Calculated properties

We ran DFT (PBEsol) on the lutetium scandium copper silicide LuScCu2Si2 (P-6m2) (2/2 superlattice) and found that its formation energy is -0.68 eV per atom.
We ran MACE-MPA-0 (machine-learned potential) on intermetallic Rh4Cu (I4/mmm) and found that its shear modulus (Hill average) is 103.7 GPa, its Young's modulus (Hill average) is 269.0 GPa, its elastic constant C11 is 402.2 GPa, its elastic constant C12 is 121.6 GPa, its elastic constant C13 is 176.2 GPa and its elastic constant C33 is 259.1 GPa.